At the HSE06 ΔSCF on r2SCAN geometries level, the magnesium–magnesium complex (Mg(Si)–Mg(Si)) in quartz (SiO2) [P3_221] (charge -2, atom: Mg with 4 O at 1.85 to 2.03 Å, part of the defect) (remark: such values missed their lab check, which had only other elements; the frozen core may make Mg's shifts 10 to 20% too large) shows a Mg 2p binding energy minus that of magnesium substituting for silicon in charge state -2 of 1.34 eV.
At the HSE06 ΔSCF on r2SCAN geometries level, the magnesium–aluminum complex (Mg(Zn)–Al(Ga)) in InGaZnO4 [P2/m] (Ga and Zn ordered in rows, charge 0, atom: Mg with 5 O at 1.97 to 2.20 Å, part of the defect) (remark: such values missed their lab check, which had only other elements; the frozen core may make Mg's shifts 10 to 20% too large) shows a Mg 2p binding energy minus that of magnesium substituting for zinc in charge state 0 of 0.02 eV.
At the r2SCAN ΔSCF level, the lithium–magnesium complex (Li(i)–Mg(Zn)) in wurtzite ZnO [P6_3mc] (charge +1, atom: Mg with 4 O at 1.96 to 2.00 Å, part of the defect) (remark: such values missed their lab check, which had only other elements; the frozen core may make Mg's shifts 10 to 20% too large) shows a Mg 2p binding energy minus that of magnesium substituting for zinc in charge state 0 of 0.53 eV, an initial-state Mg 2p binding-energy shift with respect to the Mg_Zn defect with charge 0 of 0.51 eV and a Mg 2p XPS shift due to final-state effects (referenced to magnesium substituting for zinc in the 0 charge state) of 0.02 eV.
At the PBEsol ΔSCF on r2SCAN geometries level, magnesium-site boron (B(Mg)) in rock-salt MgO (charge +1, atom: Mg with 6 O at 2.00 to 2.17 Å and 1 B at 2.44 Å, 2.4 Å from the defect) (remark: such values missed their lab check, which had only other elements; the frozen core may make Mg's shifts 10 to 20% too large) shows a Mg 2p BE shift vs. pristine crystal of 0.75 eV.
According to PBEsol ΔSCF on r2SCAN geometries, Mg on Al's site next to interstitial H in wurtzite AlN [P63mc] (charge 0, atom: Mg with 4 N at 2.01 to 2.13 Å, part of the defect) (remark: such values missed their lab check, which had only other elements; the frozen core may make Mg's shifts 10 to 20% too large) has a Mg 2p binding energy minus that of magnesium substituting for aluminum in charge state -1 of 1.23 eV.
At the PBEsol ΔSCF on r2SCAN geometries level, the silicon–magnesium complex (Si(Hf)–Mg(Hf)) in monoclinic HfO2 (charge -2, atom: Mg with 6 O at 1.98 to 2.19 Å, part of the defect) (remark: such values missed their lab check, which had only other elements; the frozen core may make Mg's shifts 10 to 20% too large) shows a Mg 2p binding energy minus that of magnesium substituting for hafnium in charge state -2 of -0.17 eV.
At the HSE06 ΔSCF on r2SCAN geometries level, the hydrogen–magnesium complex (H(i)–Mg(Zr)) in monoclinic ZrO2 (charge -1, atom: Mg with 7 O at 2.07 to 2.54 Å and 1 H at 2.11 Å, part of the defect) (remark: such values missed their lab check, which had only other elements; the frozen core may make Mg's shifts 10 to 20% too large) shows a Mg 2p binding energy minus that of magnesium substituting for zirconium in charge state -2 of 0.31 eV.